Calculated properties

## hexagonal La2Cu2SnGe (P-6m2, #187)
DFT-r2SCAN results
La-5d N(E_F) per eV per La atom: 0.47
La-4f N(E_F) per eV per La atom: 0.027
Cu-3d N(E_F) per eV per Cu atom: 0.053
Sn-5s N(E_F) per eV per Sn atom: 0.004
Sn-5p N(E_F) per eV per Sn atom: 0.13
Ge-4s N(E_F) per eV per Ge atom: 0.003

## monoclinic MnBO3 (C2/c, #15)
r2SCAN+U results
elastic shear modulus: 75.7 GPa
Young's modulus: 196 GPa
Poisson's ratio (μ): 0.30
density ρ: 4.13 g/cm^3
bulk modulus of elasticity: 146 GPa
universal elastic anisotropy index: 1.0

## trigonal RbTbMo2O8 (P-3m1, #164)
DFT-r2SCAN results
electron effective mass in the ab plane: 1.2 m_0
electron effective mass along c: 6.5 m_0

## monoclinic K4TcO4 (C2/m, #12)
DFT-HSE06 results
calculated minimum direct energy gap: 1.82 eV

## triclinic Ba3PbV4O14 (P-1, #2)
DFT-r2SCAN results
average Bader volume per Ba atom: 23.9 Å^3
average Bader volume per Pb atom: 22.3 Å^3
average Bader volume per V atom: 7.6 Å^3
average Bader volume per O atom: 16.4 Å^3

## AcHSe (P63/mmc)
DFT-r2SCAN results
centroid of the occupied Se 4p PDOS (E_VBM = 0): -1.10 eV

## CaIn2S4 (Cccm)
DFT-HSE06 results
calculated minimum direct energy gap: 3.22 eV
bandgap calculated with spin–orbit coupling (SOC): 3.11 eV
experiment: CaIn2S4 (Fd-3m): band gap = 1.98 eV

## orthorhombic Zr6Mn2Au (Immm, #71)
DFT-r2SCAN results
per-atom electron population of the occupied Zr(4d) states: 3.1
centroid of the occupied Zr 4d PDOS (E_F = 0): -1.60 eV
per-atom electron population of the occupied Mn(3d) states: 5.7
centroid of the occupied Mn 3d PDOS (E_F = 0): -2.50 eV
per-atom electron population of the occupied Au(5d) states: 9.5
centroid of the occupied Au 5d PDOS (E_F = 0): -5.21 eV